{"formula": "polar orthorhombic (Pca21) ZrO2 with Ti on 6.25% of the cation sites", "case": "(001) film at 0% biaxial strain, one quasi-random Zr30Ti2O64 cell, single domain, axis 1 the long one and 3 along the polarization as counted from fluorite", "xc": "r2SCAN+rVV10", "remark": "not checked against measurements", "stress-form piezoelectric constant (e33) [C m⁻²]": -2.17, "stress-form piezoelectric constant (e31) [C m⁻²]": -2.88, "stress-form piezoelectric constant (e32) [C m⁻²]": -2.58, "stress-form piezoelectric constant (e15) [C m⁻²]": -0.48, "stress-form piezoelectric constant (e24) [C m⁻²]": 0.65}